First-principles data

- Nb6Mo5Al in Immm, (0 0 1) face, d_slab = 20.3 Å: HSE06 hybrid DFT (remark: doubtful: it includes the strain energy of another functional's geometry) surface energy 3.0 J/m²
- CsRbTlSb in Imm2, (1 0 0) face, d_slab = 6.9 Å: HISS (remark: doubtful: it includes the strain energy of another functional's geometry) surface energy 0.3 J/m²
- YAuO2 in P63/mmc, (10-10) face, d_slab = 12.2 Å: r2SCAN meta-GGA surface energy 0.8 J/m²
- Rb2CdSnCl6 in R-3, (10-10) surface, 4.4 Å film: r2SCAN+rVV10 surface energy 0.2 J/m²
- LaIrSbO6 in P312, (11-20) face, d_slab = 7.9 Å: r2SCAN meta-GGA surface energy 1.4 J/m²
- Mg2LaAu4Zn in R-3m, (10-10) face, d_slab = 6.5 Å: r2SCAN+D3(BJ) surface energy 1.3 J/m²
- K2HF in R-3m, (10-10) surface, 6.7 Å film: DFT (PBEsol) surface energy 0.4 J/m²
- Zr2Nb in P4/nmm, (100) surface, 8.3 Å film: PET-OMat-S (machine-learned potential) surface energy 1.6 J/m²